DFT results

PBEsol gives NiTi₅P₂S₄ [Pmma] a net magnetic moment of 0.00 μB/atom. r2SCAN predicts that ScAl₂N₃ [P6₃mc] has a net magnetic moment of 0.00 μB/atom. r2SCAN+rVV10 predicts that ScGa₂CrSe₆ [Cm] has a net magnetic moment of 0.00 μB/atom. r2SCAN+rVV10 gives Ti3Te7 [C2/m] a net magnetic moment of 0.00 μB/atom.